Calculated properties

formula  symmetry  theory  result
Mg₂AlSi₂  P-1  DFT-r2SCAN  average Bader volume of Mg 6.9 Å^3; average Bader volume of Al 10.1 Å^3; average Bader volume of Si 33.7 Å^3
Li4RaBi2  R-3m  r2SCAN+rVV10  energy above the convex hull 0.0 meV/atom; cohesive energy 2.67 eV/atom; density ρ 5.94 g/cm³; energy of formation including the spin-orbit interaction -0.757 eV/atom
Ca₂Ti₃O₈  P6₃mc  r2SCAN shifted to the HSE06 gap  refractive index extrapolated to infinite wavelength 2.07; ε_∞ 4.27; 589 nm refractive index 2.13; static electronic birefringence 0.196; optical anisotropy Δn (589 nm) 0.222; reciprocal dispersive power 23
La₂CuAlSe₅  Cmc2₁  DFT-HSE06  calculated energy gap 1.54 eV